DFT results

BLuS3 (C2/m, #12), on the lattice of LaBS3 / r2SCAN / static relative permittivity: 19.0
CaFO (C2/m, #12) / PBEsol / static relative permittivity: 8.3
C3SiSn2 (Imm2, #44) / PBEsol / static relative permittivity: 12.8
TaPO5 (P4/nmm), at 20 GPa / PBEsol / static relative permittivity: 14.3
Ag2SiTe3 (P2_1/c, #14) / PBEsol (remark: doubtful) / static relative permittivity: 16.3
hexagonal gallium phosphide, at 0.5 GPa / PBEsol+D4 / static relative permittivity: 12.0; vs measured: GaP (zincblende, F-43m) at ambient pressure: static permittivity = 11.1 (298 K)
Sr2Se3S3 (P1) / r2SCAN (remark: doubtful) / static relative permittivity: 10.0
cadmium cyanamide (R-3m, #166) / PBEsol / static relative permittivity: 12.2